r2SCAN molecular dynamics gives the recoil ejection of H from the surface of (2×1)-reconstructed Si$_{0.5}$Ge$_{0.5}$(100) surface with one H bonded to each dimer atom and 3.3 HCl per nm² added afterward (3.337 eV H recoil perpendicular to and away from the surface, site 2.10 Å below the outermost atom, 1 H–Ge surface bond, cell area 1.22 nm², 0 K, one run) a restoring force on H at 2.26 fs of 2.71 eV/Å, a restoring force on H at 5.26 fs of 2.21 eV/Å, a restoring force on H at 9.77 fs of 0.69 eV/Å, a restoring force on H at 16.15 fs of 0.27 eV/Å and a restoring force on H at 24.37 fs of 0.10 eV/Å.